Computed values

Crystal, Space group, Case, measured, Method, Result
Ba2In5Sn12, "Fd-3m, #227", -, -, r²SCAN, heat of formation -0.19 eV atom⁻¹
K4Cu3O2(BO3), "P21/m, #11", temperature: 300, -, r2SCAN+U, phonon thermal conductivity in the c direction at 300 K from the BTE with r2SCAN+U force constants 0.95 W m-1 K-1
V2O5, "P4/n, #85", -, V2O5 (Pmmn): band gap = 2.2 eV, GW (G0W0 from r2SCAN), calculated Eg 2.63 eV
Pa2O5, "R-3m, #166", -, "Pa2O5 (cubic fluorite-related, Fm-3m): density = 11.14 g/cm³", HSE, calculated Eg^dir 4.77 eV; density 9.60 g/cm^3
MgNiGeO4, "Imma, #74", temperature: 300, -, r2SCAN+U+rVV10, r2SCAN+U BTE 4ph share of heat-carrying phonon scattering at T = 300 K 2.6 %; r2SCAN+U BTE phonon MFP at 50% thermal conductivity accumulation at 300 K 151.2 nm
Mo2TcSi, P42/mmc, (201) surface, -, r²SCAN, surface energy γ 2.65 J/m²
Th2Sn5N2, I4/mmm, -, -, r2SCAN+rVV10, density 8.21 g/cm^3; E_hull (compound itself excluded from the hull) 113 meV/atom; cohesive energy of the solid 5.23 eV atom⁻¹; DOS at EF 0.43 per eV per atom
PbZrO3, "Amm2, #38", -, "PbZrO3 (Pbam): refractive index = 2.18 (at 589 nm, middle principal value)", "r2SCANh, of the electrons alone, at long wavelengths", refractive index anisotropy (Δn) 0.077; optical index n 2.280